DFT results

With TASK, we obtain for the (11-20) surface of CaAl2Si2-type BaMg2As2 in P-3m1 (13.4 Å film) an EA of 1.61 eV.

Calculations on CuAgZnSnS4 in I-4 with DFT (PBEsol) yield a Debye temperature from elastic constants of 271.8 K.

With HSE12s, we obtain for hexagonal RhZn2Ga(0001) surface in P6_3/mmc (11.9 Å slab) (remark: doubtful: it includes the strain energy of another functional's geometry) a surface formation energy of 1.16 J/m².

Calculations on tetragonal InGa4Sb5(100) surface in I-4 (9.8 Å slab) with HISS+SOC yield a calculated smallest direct gap of 1.297 eV.

Calculations on chalcopyrite AgTlS2 with r2SCAN meta-GGA yield a ΔE_f of -0.23 eV per atom.

With HISS, we obtain for tetragonal Cs2AuMnBr6(100) surface in I4/mmm (7.7 Å slab) (remark: doubtful: it includes the strain energy of another functional's geometry) a surface formation energy of 0.09 J/m².

With PBEsol+DMFT, we obtain for Zr5RuFe4 in P4/mmm a largest screened d-shell local moment in the paramagnetic phase of 0.298 Bohr magnetons, a largest instantaneous d-shell magnetic moment of 1.700 Bohr magnetons and a mass enhancement m*/m of 1.410.

Calculations on orthorhombic In2Al(010) surface in Fddd (7.2 Å slab) with HSE06 hybrid DFT (remark: doubtful: it includes the strain energy of another functional's geometry) yield a surface formation energy of 0.54 J/m².

Calculations on a neutral vacancy on the Cr sublattice (next to 4 C and 2 N) in triclinic CrTiCN in P-1 (32-atom simulation cell, with respect to the elemental phases) with MACE-MPA-0 (machine-learned potential) (remark: doubtful) yield an energy of formation of 3.05 eV.

Calculations on substitutional Cd on the Mg site (next to 4 Ir and 10 Mg) in trigonal Mg6Ir2Ag in P-3m1 (1 out of 24) with r2SCAN meta-GGA yield an electronic DOS in a window of about ±0.4 eV centered on the Fermi energy of 0.368 states/eV per atom.

Calculations on substitutional Au on the In site in Ni3Sn-type Ni3In (1 out of 6) with WC (remark: doubtful: it includes the strain energy of another functional's geometry) yield a ΔE_sub of 0.82 eV.

With r2SCAN meta-GGA, we obtain for a neutral vacancy on the Si sublattice in monoclinic SnGe6Si in Cm (32-atom simulation cell, with respect to the elemental phases) an energy of formation of 1.69 eV.

With TM, we obtain for substitutional La on the Y site (11-fold site) in trigonal Y6GaBi2 in P31m (1 out of 18) an electronic DOS in a window of about ±0.4 eV centered on the Fermi energy of 1.312 states/eV per atom.

With DFT (PBEsol), we obtain for a neutral vacancy on the Sb sublattice in tetragonal Rb2CaMgSb2 in P-4m2 (supercell size: 24 atoms) (remark: doubtful) a total spin moment m_s of the cell of 0.333 Bohr magnetons and a max. atomic spin moment m_s of 0.035 Bohr magnetons.

With HLE16, we obtain for monoclinic CuGaOS(001) surface in P2_1/c (5.9 Å slab) an EA of 4.45 eV.

With MACE-MPA-0 (machine-learned potential), we obtain for substitutional Sn on the Ga site in rhombohedral Ga6Ge5 in R-3c (1 out of 36) a ΔE_sub of 0.23 eV.

With r2SCAN meta-GGA, we obtain for a (110) film of Ti4AgZn (about 8 Å thick, with copper in place of the outermost silver) a net spin moment of 0.42 μB per atom.

With DFT (PBEsol), we obtain for a neutral Nb vacancy in a sheet of NbSn2S6 (36-atom cell) an electronic DOS in a window of about ±0.4 eV centered on the Fermi energy of 0.460 states/eV per atom.

With rVV10, we obtain for a sheet of CaCdI4 in C2/m (1 layer) a ΔE_f of -1.36 eV per atom.

With r2SCAN meta-GGA, we obtain for monoclinic InAl2GaAs2Sb2 in Cm a mean Al–neighbor distance (4 nearest neighbors) of 2.575 Å and a mean Ga–neighbor distance (4 nearest neighbors) of 2.597 Å.

Calculations on monoclinic BaAgBiSe3(010) surface in P2_1/m (8.5 Å slab) with WC (remark: doubtful: it includes the strain energy of another functional's geometry) yield a surface formation energy of 0.54 J/m².

Calculations on wolframite-type GaTaO4 with MACE-MPA-0+D3(BJ) (machine-learned potential) yield a Hill shear modulus of 85.07 GPa, a polycrystalline Young's modulus (Hill) of 222.5 GPa and a Poisson's ratio (Voigt–Reuss–Hill average) of 0.308.

Calculations on cubic IrSbTe(001) surface in P2_13 (9.6 Å slab) with vdW-DF-cx yield an EA of 4.76 eV.

Calculations on orthorhombic CaO2(010) surface in Pna2_1 (3.6 Å slab) with HSE06 hybrid DFT yield an average nearest-neighbour interatomic distance of 1.729 Å, a film thickness (nucleus to nucleus) of 1.916 Å and a minimum atomic pair distance r_min of 1.469 Å.

With MACE-MPA-0+D3(BJ) (machine-learned potential), we obtain for tetragonal BaSrO2 in P4/mmm a volume of 19.3 A^3/atom.

Calculations on the (110) surface of MoRh4 in I4/m (4.3 Å film) with r2SCAN meta-GGA yield a calculated energy gap of 0.00 eV.

With HSE06 hybrid DFT, we obtain for substitutional Si on the C site (5-fold site) in monoclinic Mg2C3 in C2/m (1 out of 36) a ΔE_sub of 2.35 eV.

Calculations on Cd substituting for Sc (site 2 of 2) in Sc2BiSbTe6 in P1 (1 in 6) with vdW-DF-cx (remark: doubtful: it includes the strain energy of another functional's geometry) yield a ΔE_sub of 2.97 eV.

Calculations on the (010) surface of Nb5V in C2/m (6.8 Å film) with r2SCAN meta-GGA yield a calculated energy gap of 0.00 eV.

With TM, we obtain for a neutral Li interstitial in BaScP2O8 in P-3m1 (36-atom cell, from the pure elements) (remark: doubtful: it includes the strain energy of another functional's geometry) an energy of formation of -4.53 eV.

With HSE06 hybrid DFT, we obtain for monoclinic Sn6AsTe3S2 in C2/m a calculated energy gap of 0.00 eV.

With DFT (PBEsol), we obtain for tetragonal FeIr2Rh(100) surface in I-4m2 (3.8 Å slab) a net spin moment of 0.91 μB per atom.